Pb4Hf2Sb2O13 [Imm2, orthorhombic] / r²SCAN / electron effective mass 0.37 m_0
thallium lead indium bromide (Tl2PbIn2Br6) [C2/m, monoclinic] / r2SCAN+rVV10 / electron effective mass 0.36 m_0
C10H26Cl2N6NiO8 [P-1, triclinic] / r2SCAN+rVV10 / electron effective mass 4.10 m_0
Na2H2P2O7·6H2O [C2/c, monoclinic] / r2SCAN+rVV10 / electron effective mass 0.52 m_0
Pb(NH3)2Br2 [C2/m, monoclinic] / r2SCAN+rVV10 / electron effective mass 0.66 m_0
Ag8SeCl6 [R-3, rhombohedral] / r²SCAN / electron effective mass 0.24 m_0
CuCrO2 [C2/m] / r2SCAN+U / electron effective mass 0.98 m_0
radium copper oxide (Ra2CuO3) [Immm, orthorhombic] / r²SCAN / electron effective mass 1.00 m_0
RbPrS2 [R-3m] / r2SCAN+rVV10 / electron effective mass 0.56 m_0
GaAl2N3 [Cm] / r²SCAN / electron effective mass 0.28 m_0
cesium sodium tungsten chloride (Cs2NaWCl6) [Fm-3m, cubic] / r2SCAN+U+rVV10 / electron effective mass 0.87 m_0
barium bismuth titanium oxide (BaBi15Ti12O48) [P1, triclinic] / r²SCAN / electron effective mass 24.00 m_0